DFT results

* monolayer GeS in the SnS structure, in a form with the cell's two metals shifted opposite ways, on the polar form's lattice: r2SCAN+rVV10 (remark: not checked against measurements) total-energy difference E − E(polar) 251.38 meV per 4-atom cell
* monolayer SnSe in the SnS structure, at +4% strain along the zigzag axis with the other axis held, in a form with no polar shift, on the polar form's lattice: DFT-LDA (remark: not checked against measurements; the polar form is unstable) total-energy difference E − E(polar) 1.04 meV per 4-atom cell